Formula & Symmetry & Theory & Energy of formation [eV per atom] \\
\hline
Mg1 Pd5 & Cmmm & PBEsol & -0.3 \\